DFT results

When β-Ti₆Sn₅ is calculated with DFT-r2SCAN, the electronic DOS at the Fermi energy is 0.65 per eV per atom.
We ran DFT-r2SCAN on Ag₄AuSb (Pm) and found that its perceptual lightness L* is 87, its CIELAB a* is -1, its color parameter b* is 7 and its chroma in the CIE L*a*b* colour space is 7.
When La₃CoC₄ (C2/m) is calculated with DFT-r2SCAN, the mean atomic volume is 17 A^3/atom.
When Sc₂FeGa (P4/mmm) is calculated with DFT-r2SCAN, the shortest Sc–Fe distance is 2.78 Å and the shortest Sc–Ga distance is 2.91 Å.